DFT (r2SCAN) run on ThAl2 [P63/mmc], wavelength: 200, thickness: 10 finished: least plasma energy over polarisations = 2.83 eV, reflectance at 200 nm = 57 %, plasmonic quality −ε1/ε2 at 200 nm = 0.82, lightness L* = 87, redness a* = 0.00, yellowness b* = 0.00
DFT (r2SCAN) run on calcium tungsten oxide (CaWO₄) [I4₁/a] finished: energy above competing phases = -135 meV/atom
DFT (r2SCAN) run on Be₇SiN₆ [Pc] finished: density = 2.88 g/cm³, energy above competing phases = 44 meV/atom, cohesive energy = 5.51 eV/atom
r²SCAN+rVV10 run on Ba2ScPaO6 [Fm-3m] finished: density = 6.91 g/cm³, energy above competing phases = -67 meV/atom, cohesive energy = 6.97 eV/atom